compound; space group; method; result
orthorhombic Tl2CaCl4; #61; r²SCAN+rVV10; "average QTAIM charge of Tl 0.75 e; average QTAIM charge of Ca 1.59 e; average QTAIM charge of Cl -0.77 e"
hexagonal La2RuIn3; #194; r2SCAN; "Ru–In nearest-neighbor distance 2.90 Å; La–In nearest-neighbor distance 3.34 Å"